Calculated properties

compound  case  functional  remark  E_vac(with adsorbate) − E_vac(without adsorbate) [eV]
bare Si(100), with buckled dimers (p(2×2))  intact adsorbed benzotriazole, coverage 0.85 per nm²  r2SCAN on r2SCAN+rVV10 geometries  -  -1.57
OH-terminated amorphous SiO2 (4.1 OH nm⁻²)  adsorbed product of the step O-H* + (O)2Sn(NMe2)2* → (O)3Sn(NMe2)* + HNMe2 (earlier: Sn(NMe2)4 binds at O-H and loses NMe2 as HNMe2, then the grafted group loses NMe2 as HNMe2 to another O-H), coverage 0.69 per nm²  r2SCAN on r2SCAN+rVV10 geometries  one small patch, and a learned potential made the glass; the surface is metastable, as it has a lower form; the product may have lower forms  -0.38
hydroxylated α-Al2O3(0001) slab carrying 15.3 bridging OH groups per square nanometer of surface  intact adsorbed TiI4, coverage 0.73 per nm²  r2SCAN on r2SCAN+rVV10 geometries  -  1.92
bare amorphous InGaZnO4 substrate  intact adsorbed SiH2I2, coverage 0.86 per nm²  r2SCAN on r2SCAN+rVV10 geometries  one small patch, and a learned potential made the glass; at best metastable, as a reacted form is lower  -0.24
amorphous Si3N4 with 4.3 NH2 and 4.3 NH per nm²  reacted CO2 (turned into CH2NO2 (with NH2 from the slab, on Si)), coverage 0.86 per nm²  r2SCAN on r2SCAN+rVV10 geometries  one small patch, and a learned potential made the glass; the surface is metastable, as it has a lower form; other products may be lower  0.10
bare anatase TiO2(101)  reacted SiMe3Cl (split into C3H9Si (on O) and Cl (on Ti)), coverage 0.86 per nm²  r2SCAN on r2SCAN+rVV10 geometries  other products may be lower  -0.27
hydroxylated monoclinic HfO2(-111) surface (2.3 terminal OH/nm², 2.3 bridging OH/nm²)  intact adsorbed butanal, coverage 0.76 per nm²  r2SCAN on r2SCAN+rVV10 geometries  a bond of the surface opens  -0.05
(NH2 + H)/AlN(10-10) (one Al-NH2 bond per top Al, one N-H bond per top N)  adsorbed product of the step N-H* + MoO2Cl2 → N-MoO2Cl* + HCl, coverage 1.08 per nm²  r2SCAN on r2SCAN+rVV10 geometries  the product may have lower forms  1.59
clean Ge(100)-p(2×2) with buckled dimers  intact adsorbed HfCl4, coverage 0.78 per nm²  r2SCAN on r2SCAN+rVV10 geometries  -  0.45
hydroxylated m-ZrO2(-111) at a bridging OH coverage of 4.5 nm⁻²  reacted Si(nPr)Cl3 (split into C3H7Cl2Si (on O and Zr) and Cl (on Zr)), coverage 0.75 per nm²  r2SCAN on r2SCAN+rVV10 geometries  other products may be lower  0.48